Computed values

formula & case & theory & remark & bond length Mo-O [Å] & shortest bond length Mo-Mo [Å] & longest bond length Mo-Mo [Å] & bond length Mo-Cl (to the adsorbate) [Å] \\
\hline
Mo(110) surface with a 1/2 ML (2×1) oxygen overlayer in threefold sites & surface Mo atom (bonded to O and 10 Mo, and to Cl of the adsorbate; 1.1 Å below the adsorbate-free surface's top heavy atom; one of 4 alike) beside reacted HfCl4 (split into Cl3Hf (on Mo and O) and Cl (on Mo)), 0.89 nm⁻² coverage & r2SCAN+rVV10 & other products may be lower & 2.35 & 2.56 & 3.27 & 2.64 \\